Computed values

PET-OMat-S (machine-learned potential) gives GeHf₂N₄ [Pm] an E_form of -1.02 eV/atom.